Calculated properties

[r2SCAN+U] rhombohedral Li2ZnCoF6 (space group R3): total magnetic moment per atom = 0.30 Bohr magnetons per atom
[r²SCAN] La2Rh2Al (space group Immm): unscreened intraband plasma energy = 3.48 eV, lowest bare plasma energy over all polarisations = 2.56 eV, energy of the lowest plasmon mode = 12.05 eV, solar-weighted absorptance of an optically thick sample = 44 %, daylight transmittance of a 10 nm film = 28 %, bandwidth of hyperbolic dispersion = 0.00 eV
[r2SCAN+rVV10] tetragonal NiGePoO (space group P4/nmm): heat of formation = -0.40 eV atom⁻¹
[r²SCAN] tetragonal La2CuAu3Ge4 (space group P-4m2): EFG tensor eigenvalue Vzz for La = 4.57 ×10²¹ V/m², EFG asymmetry parameter η at the La site = 0.00, magnitude of CQ(La) = 22.8 MHz, highest La NQR frequency = 4.88 MHz, EFG tensor eigenvalue Vzz for Cu = -1.70 ×10²¹ V/m², EFG asymmetry parameter η at the Cu site = 0.00
[r²SCAN] orthorhombic TiTaB (space group Cmcm): density of states at the Fermi energy = 0.91 per eV per atom
[r2SCAN+rVV10] orthorhombic BaCuCmSe3 (space group Cmcm): average electron effective mass = 0.61 m_e
[r2SCAN+U] tetragonal FeMoSbO6 (space group P42nm): elastic modulus c11 = 268 GPa, elastic modulus c12 = 165 GPa, elastic modulus c13 = 152 GPa, elastic modulus c33 = 368 GPa, elastic modulus c44 = 92.6 GPa, elastic modulus c66 = 182 GPa
[r2SCAN+SOC] tetragonal SrCoAuP (space group P4/nmm): MAE per unit volume = -0.23 MJ/m³, E_MAE = -0.11 meV per magnetic atom
[r²SCAN] PtCuAu6 (space group P4/mmm): density of states at the Fermi energy = 0.29 per eV per atom
[r²SCAN] tetragonal Sc4Rh3Ag (space group P4/mmm): unscreened intraband plasma energy = 4.50 eV, lowest bare plasma energy over all polarisations = 4.40 eV, energy of the lowest plasmon mode = 11.30 eV, negative of the ratio of the real to the imaginary part of the permittivity at 633 nm = 0.62, solar-weighted absorptance of an optically thick sample = 41 %, daylight transmittance of a 10 nm film = 49 %
[r2SCAN+SOC] Ga(PHS3)(SH) (space group P1): valence-band spin-splitting energy = 28 meV, conduction-band spin splitting Δc = 4 meV
[r²SCAN] Ni3Si2 (space group Pnma): interband part of Im ε(ω) at a photon energy of 0.5 eV = 100, interband part of Im ε(ω) at a photon energy of 0.75 eV = 55, interband part of Im ε(ω) at a photon energy of 1 eV = 30, interband part of Im ε(ω) at a photon energy of 1.25 eV = 22, interband part of Im ε(ω) at a photon energy of 1.5 eV = 20, interband part of Im ε(ω) at a photon energy of 2 eV = 15